DFT results

We ran r2SCAN on PBEsol geometries on randomly placed interstitial C atoms in CoAl in Pm-3m (11.8 per 100 lattice sites, begun with parallel moments) (remark: a cell changed shape, which a film might not allow; not fully relaxed; this functional tends to overestimate metals' moments) and found that its g(E_F), electronic density of states per atom at the Fermi level is 0.30 states/(eV atom).
When H2O2 adsorbed on Rh(111) precovered with 1.3 hfac per nm² (1.57 nm² cell, hfac: hexafluoroacetylacetonate) is calculated with optB88-vdW//rev-vdW-DF2 (remark: the same calculation in rev-vdW-DF2 missed its lab check on clean surfaces; an adsorbed state may be short-lived), the adsorbate binding energy (negative = attractive) is -1.09 eV.
When cleavage of the Si-N bond of Si(NHSiH3)2(OH)-NHSiH3, a cluster model of Si3N4, by ethanoic acid in aqueous solution (3 additional explicit water molecules, 1 M etchant, associative mechanism) is calculated with ωB97M-V/C-PCM//B3LYP-D4 (remark: this method missed its lab check; the change with temperature is unreliable; ωB97M-V's Si-N barriers are far below those from measured etch rates), the log₁₀(k_TST/s⁻¹) per bond (80 °C, [etchant] = 1 M) is 1.5.
We ran r2SCAN+rVV10 on a Cr-on-Mg substitution in ordered Mg0.5Zn0.5Se in P-4m2 (chemically ordered alloy) and found that its closest chromium–selenium distance, charge state -1 is 2.55 Å and its off-center distance of the Cr dopant, charge state -1 is 0.06 Å.
We ran r2SCAN with a full core hole on an O atom (of a hydroxyl; neighbours Ga at 1.88 Å (which has 4 O), In at 2.12 Å (6 O); H at 0.994 Å; 0.99 Å from the defect) at interstitial H (charge +1; as a hydroxyl; nearest metals Ga at 2.5 Å, In at 2.7 Å, In at 2.7 Å, Ga at 2.8 Å and In at 3.1 Å) in amorphous In-Ga mixed oxide with a molar In-to-Ga ratio of 1:1 (broadening = 1 eV, energy calibrated to expt. ZnO peak) (remark: such values missed their lab check; a learned potential made the glass) and found that its O K-edge absorption threshold (taken at a cross-section of 0.25 Mb) is 533.22 eV, its centroid energy of the O K-edge absorption spectrum between 528 and 548 eV is 539.94 eV, its energy position of peak 1 of 2 in the O K-edge X-ray absorption near-edge structure is 537.8 eV and its photon energy of O K-edge absorption peak 2 of 2 is 539.7 eV.
When the aqueous conversion of [Fe(C6H19N4)(OH)(H2O)2]³⁺ (distorted octahedral, sextet, ligand bound by 3 amine N, protonated at amine N) to [Fe(C6H20N4)(OH)2(H2O)]³⁺ (square pyramidal, sextet, ligand bound by 2 amine N, protonated at amine N ×2) (balanced by liquid water; ligand, in any protonation state: triethylenetetramine) is calculated with LC-ωPBE-D3(BJ)/SMD//B3LYP-D4 with no outer waters (remark: not checked against measurements), the standard Gibbs energy change at 25 °C is 18.5 kJ mol⁻¹.
We ran RPBE on an isolated Ta adatom at the A step of stepped Al(111) (square microfacet) (remark: the same calculation in r2SCAN+rVV10 missed its lab check on barriers; the adatom is metastable, as it's lower once it enters or rearranges the surface; it may sink or react before it hops) and found that its diffusion barrier for hops on the terrace above the step is 0.135 eV, its energy barrier for hops parallel to the step, at its lower edge is 0.439 eV, its descent saddle-point energy for the exchange mechanism, relative to the upper-edge adsorption site is 0.046 eV and its ES barrier for descent by exchange, E_saddle(step) − E_saddle(terrace) is -0.374 eV.
When an O atom (bonded to 2 In and 1 Ga at 1.87 to 2.19 Å) in amorphous In-Ga mixed oxide with a molar In-to-Ga ratio of 2:1 (melt-quench model no. 3, without defects) is calculated with r2SCAN with semicore states (remark: such values missed their lab check; a learned potential made the glass), the NQCC C_Q for ¹⁷O is 3.58 MHz.
When an Ir-on-In substitution in bixbyite indium oxide (In site with 6 O ligands, mean bond length 2.18 Å, net spin moment 3 μB when the charge is +3 and 2 μB when it is +2) is calculated with DFT (r2SCAN) (remark: one charge would lose its carrier to a band; from an extrapolated curve; such barriers missed their lab check, and real ones can be far lower), the ΔE_b for electron capture, q = +3 (classical, from potential energy curves along the configuration coordinate) is 0.76 eV.
When an O atom (bonded to 3 In and 1 Ga at 1.83 to 2.57 Å) in amorphous indium gallium zinc oxide with an atomic ratio of In:Ga:Zn = 3:2:1 (melt-quench model no. 8, without defects) is calculated with LAK on r2SCAN geometries (remark: such values missed their lab check; a learned potential made the glass; the sign means little, as η is near 1), the NQCC C_Q for ¹⁷O is -1.83 MHz.
We ran r2SCAN+rVV10 on polar orthorhombic (Pca21) Hf0.5Zr0.5O2 with Sc on 3.12% of the cation sites and H on 1.56% of the anion sites (stress-free, one quasi-random Zr16Hf15ScO63H cell, uniform polarization reversal with the polar and spacer layers swapping roles) (remark: another path to the same state is lower) and found that its V_TS per cation is 35.77 Å³ and its calculated VBM–CBM gap (at the transition state) is 4.85 eV.
We ran DFT (r2SCAN) on a missing O atom neighboring a Ca-on-Zr substitution in baddeleyite (zirconia) (charge 0, on the O site with 3 Zr at 2.05 to 2.16 Å, atom: O with 2 Zr at 1.98 to 2.08 Å and 1 Ca at 2.20 Å, 2.2 Å from the defect) and found that its QTAIM atomic charge of O in the ground state is -1.30 e and its O Bader charge variation ΔQ with respect to the perfect lattice is 0.00 e.